Computed values

crystal, space group, case, functional, remark, result
GaLaSe3, R3c, -, PBE, doubtful, E − E(R-3c) -58.06 meV atom⁻¹
HfTa2Nb2Si5, R3m, -, r2SCAN, -, atomic volume 17 A^3/atom
Cd2SSe, P4/mmm, at 4 GPa, PBE+D3, -, average DOS within approximately ±0.2 eV of the Fermi level 0.097 states/eV per atom
MgO8Ta2Zr, P2, -, PBEsol, -, atomic volume 12 A^3/atom